* bilayer of H-WSTe (S-W-Te from the bottom) on H-WSTe (Te-W-S from the bottom) in AbA CbC stacking, stacking sequence read from the bottom up, capital letters denote anions: optB86b-vdW (remark: not checked against measurements; sensitive to the choice of valence shells) total energy referenced to the AbA BaB-stacked structure -2.47 meV per unit cell, interlayer spacing d (between the facing atomic planes) 2.953 angstrom
* bilayer of H-MoSTe (S-Mo-Te from the bottom) on H-MoSTe (Te-Mo-S from the bottom) midway between AbA BaB and AbA CbC stacking, stacking sequence read from the bottom up, capital letters denote anions: rev-vdW-DF2 (remark: not checked against measurements; sensitive to the choice of valence shells) total energy referenced to the AbA BaB-stacked structure 11.99 meV per unit cell, interlayer spacing d (between the facing atomic planes) 3.051 angstrom